crystal & case & theory & remark & log10 of the uptake rate on oxidised Mo over that on SiO$_{2}$ at 250 °C & log10 of the uptake rate on oxidised Mo over that on SiO$_{2}$ at 350 °C \\
\hline
native molybdenum oxide, modeled as amorphous MoO$_{3}$ with 4.1 OH groups per nm², compared with amorphous SiO$_{2}$ with 4.1 OH groups per nm² & initial uptake of (ethylcyclopentadienyl)(pyrrolyl)ruthenium with no inhibitor, partial pressure of the precursor: 10 Pa & transition-state theory on r2SCAN+rVV10 (no better than guessing on published processes) & this method missed its lab check on sticking probabilities; first steps on ideal surfaces, not a film's selectivity; one patch of a glass that a learned potential made; the slab has a lower form; this approach missed its lab check on selectivity; uptake on SiO2 is rough; uptake on oxidised Mo is rough & 5.8 & 4.7 \\